Calculated properties

In$_4$N$_3$P in Pm, neutral nitrogen monovacancy (site 1 of 3), vs. pure elements, 32 atoms/cell
functional: DFT (LDA)
remark: doubtful: it includes the strain energy of another functional's geometry
formation energy E$_f$: 1.66 eV